First-principles data

We ran DD-PBE0 on HSE06 geometries on the germanium-nitrogen pair (Ge_Ga–N_i) in GaN (charge +1, spin 1/2, about C1 symmetry, nucleus: Ga with 4 N at 1.91 to 1.94 Å, 2.64 Å from the atom with the most spin) (remark: the isotropic part lacks core polarization) and found that its isotropic hyperfine parameter a(⁶⁹Ga) is 78.9 MHz and its axial hyperfine coupling constant b of ⁶⁹Ga (with A∥ = a + 2b) is 12.9 MHz.
We ran DD-PBE0 on HSE06 geometries on a palladium substitutional on gallium (Pd_Ga) in monoclinic Ga2O3 (charge -1, spin 1, on the Ga site with 6 O at a mean 2.00 Å, about Cs symmetry, nucleus: Ga with 6 O at 1.95 to 2.10 Å, 3.1 Å from the atom with the most spin, mean of 2 alike) (remark: the isotropic part lacks core polarization) and found that its isotropic hyperfine parameter a(⁶⁹Ga) is -9.47 MHz and its axial hyperfine coupling constant b of ⁶⁹Ga (with A∥ = a + 2b) is 0.35 MHz.